Computed values

According to r2SCAN+rVV10, an Al-for-Zn substitution (AlZn) (4-fold site) in triclinic CrZnSF5 (space group P1, triclinic) (1/4 substitution) has a M_tot per cell of 11 μ_B and a largest on-site spin moment of 2.533 μ_B. At the HSE level, a S-for-O substitution (SO) in tetragonal CuRh2O4 (space group I41/amd, tetragonal) (1/16 substitution) (remark: doubtful: it includes the strain energy of another functional's geometry) shows a substitutional energy of 0.90 eV. At the SevenNet-0 (machine-learned potential) level, Ag4Zn2SnSiO8 (space group P1) shows a bulk modulus B of 81 GPa. According to r²SCAN, an Ag-for-Au substitution (AgAu) (next to 10 Au and 2 Ni) in cubic NiAu7 (space group Fm-3m, cubic) (1/28 substitution) has a substitutional energy of -0.13 eV.